DFT results

When Ni3GeSi2(001) surface (P21/m) (7.9 Å film) is calculated with r²SCAN, the workfunction is 4.65 eV.
We ran optB88-vdW on Al5Ir4Nb(110) surface (P4/mmm) (8.4 Å film) and found that its workfunction is 5.09 eV.
When Au6RhZr2(100) surface (C2/m) (12.0 Å film) is calculated with HSE12s, the workfunction is 4.35 eV.
When MoVNb2(110) surface (F-43m) (6.7 Å film) is calculated with PBEsol, the workfunction is 4.69 eV.
When RhTeS2(11-20) surface (R-3m) (5.3 Å film) is calculated with r²SCAN+D3(BJ)-ATM+SOC, the workfunction is 5.06 eV.
When the (101) surface of ZrAuGe2 (P4/nmm) (14.4 Å film) is calculated with SOGGA, the workfunction is 4.78 eV.
When SnAgMg(110) surface (F-43m) (18.2 Å film) is calculated with LDA, the workfunction is 4.49 eV.
When Bi2PtSe(11-20) surface (R-3m) (4.0 Å film) is calculated with r²SCAN+SOC, the workfunction is 4.44 eV.
When Ni6HfSi6(10-11) surface (P6/mmm) (3.7 Å film) is calculated with SOGGA, the workfunction is 4.92 eV.
When Y3PSb2(001) surface (I4/mmm) (8.9 Å film) is calculated with HSE06, the workfunction is 4.21 eV.
When NiCo2Rh(110) surface (P4mm) (3.6 Å film) is calculated with HSE06, the workfunction is 4.22 eV.
We ran r²SCAN+SOC on a chlorine-on-selenium substitution (next to 3 Ta) in a sheet of MoTaSe4 (1 in 24) and found that its workfunction is 5.21 eV.
We ran SOGGA on ZnCoTi2(110) surface (P4/mmm) (10.6 Å film) and found that its workfunction is 4.21 eV.
When Ru4VSc3(110) surface (P4/mmm) (10.9 Å film) is calculated with HSE06, the workfunction is 3.97 eV.
When CuPd3Pt2(110) surface (P4/mmm) (5.8 Å film) is calculated with r²SCAN+SOC, the workfunction is 5.17 eV.
When a (100) film of PtTe5 (about 10 Å thick, with Se for the outermost Te) is calculated with r²SCAN, the workfunction is 5.45 eV.
We ran HSE06 on Al3Ru5Ti2(110) surface (P2/m) (5.5 Å film) and found that its workfunction is 3.72 eV.
We ran r²SCAN+rVV10 on CuNi2Ti(100) surface (Pmmn) (6.3 Å film) and found that its workfunction is 4.70 eV.
We ran PBEsol on a (100) film of Pt2HfScSr (about 9 Å thick, with Au for the outermost Pt) and found that its workfunction is 3.57 eV.
When the (10-10) surface plane of RuB (ruthenium monoboride) (P63/mmc) (4.9 Å film) is calculated with HSE12s, the workfunction is 5.27 eV.
When PtFe8(100) surface (I4/mmm) (8.6 Å film) is calculated with HISS, the workfunction is 3.73 eV.
We ran r²SCAN on BiAlS2(001) surface (P2/c) (11.8 Å film) (remark: doubtful) and found that its workfunction is 4.49 eV.
We ran PBEsol on ZnPt2Si2(110) surface (C2/m) (8.2 Å film) and found that its workfunction is 4.83 eV.
We ran PBEsol on a (110) film of Co2NbMg (about 11 Å thick, with Ga for the outermost Mg) and found that its workfunction is 4.45 eV.
When PdPt2Co(11-20) surface (R-3m) (6.8 Å film) is calculated with HSE06, the workfunction is 4.75 eV.
We ran HISS on the (010) surface of RhCu5Al6 (Cmmm) (12.6 Å film) and found that its workfunction is 4.76 eV.
When a (001) film of PtIr (about 8 Å thick) is calculated with HSE06, the workfunction is 5.77 eV.
When Cu2LiSi(110) surface (Fm-3m) (4.0 Å film) is calculated with HSE12s, the workfunction is 3.51 eV.
When Mo5V6Ti(010) surface (Cmmm) (12.9 Å film) is calculated with PBEsol, the workfunction is 4.77 eV.
We ran vdW-DF2 on Cu5Ni(010) surface (Amm2) (7.5 Å film) and found that its workfunction is 4.80 eV.
When NbSiC2(100) surface (Pmn21) (9.5 Å film) is calculated with rev-vdW-DF2, the workfunction is 4.50 eV.
We ran r²SCAN+SOC on InZnLaCa(110) surface (F-43m) (8.0 Å film) and found that its workfunction is 3.42 eV.